| Compound | Space group | Case | Method | γ$_{surf}$ [J/m^2] |
|---|---|---|---|---|
| Ba2CuSn3 | Fmmm | (110) surface | r2SCAN+rVV10 | 0.77 |